bare NiSi(010), in the setting Pnma, whose b is the shortest axis, surface Si atom (bonded to 4 Ni and Si, and to Br of the adsorbate; 0.1 Å above the adsorbate-free surface's top heavy atom; one of 2 alike) beside reacted Br2 (split into 2 × Br (on Si)), coverage 0.89 per nm² by r²SCAN+rVV10 (remark: the thin slab distorts; the surface is metastable, as it has a lower form; other products may be lower) -> shortest Si-Ni bond distance 2.26 Å, maximum Si–Ni bond length 2.43 Å, length of the Si–Si bond 2.48 Å, d(Si–Br_ads) 2.26 Å